Computed values

Q: What does DFT-HSE06 give for a V_O + NH complex near the a-La$_{2}$O$_{3}$/a-SiO$_{2}$ interface (0.5 Å into the amorphous La2O3 from interface 1) (remark: one site in one model; the passivant doesn't stay bonded at the defect; includes a wider rearrangement of the stack; involves a charge at which the stack's own anions bond to each other; an unsure charge correction; its depth differs with its charge; this method missed its lab check)?
A: The +5/+3 CTL referenced to the VBM of amorphous La$_{2}$O$_{3}$ is 1.51 eV.